DFT results

Q: What does DFT (LDA) give for wurtzite Zn0.67Mg0.33O with S on 8.33% of the anion sites (stress-free, one quasi-random Zn32Mg16O44S4 cell, uniform polarization reversal through the layered hexagonal structure) (remark: not checked against measurements)?
A: The polarization switching barrier is 98.2 meV per formula unit, the reaction energy of polarization switching, E_final − E_initial, without dopant rearrangement is 8.0 meV per formula unit and the spontaneous polarisation along c, taken as half the switched charge is 82.3 μC/cm².